DFT results

## amorphous HfO2 film surface with an areal OH density of 6.7/nm², 1-octanethiol adsorbed, simulation cell cross-section 2.39 nm²
r2SCAN+rVV10 results
remark: not checked against measurements; one patch of a glass that a learned potential made
molecular adsorption energy (negative if bound): -1.53 eV

## amorphous Al2O3 with 7.2 OH per nm², reaction [C8H17O3P]H* + MoCl5 → [C8H17O3P]MoCl4* + HCl at a full inhibitor layer of octylphosphonic acid (bound by OctPO3H2 → OctPO3H2*; 4.5 per nm²), less one molecule per cell,, 1.11 nm² cell, gas at 10 Pa
transition-state theory on optB88-vdW//r2SCAN+rVV10 results
remark: not checked against measurements; a chelated product may be lower; from a constrained structure, not a true saddle; one patch of a glass that a learned potential made; the products lie above the transition state; the reference layer relaxed to a lower form; the separated products may be too high; the slab has a lower form; with estimated vibrations
log10 of net reaction events per site per second at 250 °C, disregarding competing reactions: 4.1
log10 of net reaction events per site per second at 400 °C, disregarding competing reactions: 3.9
log10 of net reaction events per site per second at 550 °C, disregarding competing reactions: 3.1

## Ru (0001), bare, reaction Hf(OtBu)4 → C16H35HfO4* + H* (by C-H scission; Hf(OtBu)4 = tetrakis(tert-butoxo)hafnium) at a full inhibitor layer of (dimethylamino)trimethylsilane (bound by SiMe3(NMe2) → SiC5H14N* + ½ H2; 1.9 per nm²), simulation cell cross-section 1.57 nm²
rev-vdW-DF2//r2SCAN+rVV10 results
remark: not checked against measurements; an unconfirmed saddle; the inhibitors move aside, over an unknown barrier
activation barrier from the adsorbed state: 1.40 eV

## Cu (111), bare, reaction Ru(acac)3 → C15H20O6Ru* + H* (by C-H scission; Ru(acac)3 = tris(acetylacetonato)ruthenium), simulation cell cross-section 1.48 nm²
rev-vdW-DF2//r2SCAN+rVV10 results
remark: not checked against measurements
E(adsorbed products) − E(separated reactants): -0.46 eV

## W (110), bare, reaction Hf(NMe2)4 → C8H23HfN4* + H* (by C-H scission; Hf(NMe2)4 = tetrakis(dimethylamido)hafnium) at a full inhibitor layer of diethyl disulfide (bound by Et2S2 → 2 C2H5S*; 2.7 per nm²), less one molecule per cell,, cell footprint 1.48 nm², gas pressure set to 10 Pa
transition-state theory on rev-vdW-DF2//r2SCAN+rVV10 results
remark: not checked against measurements; an unconfirmed saddle; with estimated vibrations
E_a(from adsorbed state, 250 °C) in the Arrhenius rate law: 0.50 eV
log10 of the forward rate constant from the adsorbed state (s⁻¹) at 250 °C: 3.7
log10 of the backward rate constant (s⁻¹) at 250 °C: 2.5
lg of the reactive collision probability at the surface at 250 °C: -9.0

## amorphous Si3N4 with 4.3 NH2 and 4.3 NH per nm², reaction N-H* + Hf(NMe2)4 → N-Hf(NMe2)3* + HNMe2 (Hf(NMe2)4 = tetrakis(dimethylamido)hafnium) at a full inhibitor layer of phenol (bound by phenol → C6H5O* + H*; 1.7 per nm²), 1.16 nm² cell
rev-vdW-DF2//r2SCAN+rVV10 results
remark: not checked against measurements; its edge-sharing tetrahedra may be unusually reactive; one patch of a glass that a learned potential made; the slab has a lower form
apparent barrier (transition state vs. separated reactants): -0.04 eV
activation barrier from the adsorbed state: 0.95 eV
transition-state destabilization by the inhibitor (positive if raised), inhibited minus uninhibited surface at their respective best sites: 0.59 eV
E(adsorbed products) − E(separated reactants): -0.55 eV
reaction energy from the separated reactants to the separated products: -0.65 eV

## pristine (100) surface of TiN, reaction Ru(EtCp)2 → C14H17Ru* + H* (by C-H scission, on the surface's metal atoms; Ru(EtCp)2 = bis(ethylcyclopentadienyl)ruthenium) at a full inhibitor layer of octylphosphonic acid (bound by OctPO3H2 → PC8H18O3* + ½ H2; 5.0 per nm²), less one molecule per cell,, simulation cell cross-section 1.78 nm²
optB88-vdW//r2SCAN+rVV10 results
remark: not checked against measurements; a lower path may exist; from a constrained structure, not a true saddle
apparent barrier (transition state vs. separated reactants): 2.81 eV
transition-state destabilization by the inhibitor (positive if raised), inhibited minus uninhibited surface at their respective best sites: 2.60 eV

## amorphous SiO2 with 4.1 OH per nm², bis(ethylcyclopentadienyl)ruthenium adsorbed on a full inhibitor layer of octylphosphonic acid (bound by OctPO3H2 + OH* → PC8H18O3* + H2O; 4.1 per nm²), less one molecule per cell,, 1.45 nm² cell
transition-state theory on HSE06-D3(BJ)//r2SCAN+rVV10 results
remark: not checked against measurements; one patch of a glass that a learned potential made; the reference layer relaxed to a lower form; the slab has a lower form; with estimated vibrations
Arrhenius E_a for molecular desorption at 250 °C: 0.61 eV
base-10 logarithm of the rate constant for desorption of the intact molecule in s⁻¹ at 150 °C: 10.9
base-10 logarithm of the rate constant for desorption of the intact molecule in s⁻¹ at 250 °C: 12.4

## bare Mo(110), reaction MoCl5 → MoCl5* (between the inhibitors) at a full inhibitor layer of hexanethiol (bound by HexSH → C6H13S* + ½ H2; 5.9 per nm²), less one molecule per cell,, 1.54 nm² cell, gas at 10 Pa
transition-state theory on optB88-vdW//r2SCAN+rVV10 results
remark: not checked against measurements; from a constrained structure, not a true saddle; the inhibitors move aside, over an unknown barrier; the reference layer relaxed to a lower form; the top may be a constrained point on the way into the layer; with estimated vibrations
lg of the reactive collision probability at the surface at 400 °C: 0.0

## model ruthenium native oxide, disordered RuO2 on Ru(0001), OH density 3.8 per nm², reaction [C4H11O3P]* + Ru(tmm)(CO)3 → [C4H11O3P]Ru(tmm)(CO)2* + CO (Ru(tmm)(CO)3 = tricarbonyl(trimethylenemethane)ruthenium) at a full inhibitor layer of butylphosphonic acid (bound by BuPO3H2 + OH* → PC4H10O3* + H2O; 3.8 per nm²), simulation cell cross-section 1.57 nm²
r2SCAN+rVV10 results
remark: one patch of a glass that a learned potential made
q_B(reacting O, TS) from Bader charge analysis: -1.48 e
q_B(reacting Ru, TS) from Bader charge analysis: 0.88 e
q_B(reacting C, TS) from Bader charge analysis: 1.17 e

## wurtzite-structure (B4) CoO(0001) with 5.7 bridging OH per nm², standing in for the native oxide of cobalt, reaction MoCl5 → MoCl4* + Cl* at a full inhibitor layer of butanethiol (bound by BuSH + OH* → C4H9S* + H2O; 5.7 per nm²), cell footprint 1.40 nm², gas pressure set to 10 Pa
transition-state theory on optB88-vdW//r2SCAN+rVV10 results
remark: not checked against measurements; a higher saddle may lie on the way; a surface atom is drawn up, over an unknown barrier; from a constrained structure, not a true saddle; its electronic state is in doubt; other bonds change too; the inhibitors move aside, over an unknown barrier; the top is only an upper limit; the top may be a constrained point on the way into the layer; this method nearly closes the oxide's gap; with estimated vibrations
log10 of the backward rate constant (s⁻¹) at 400 °C: -2.2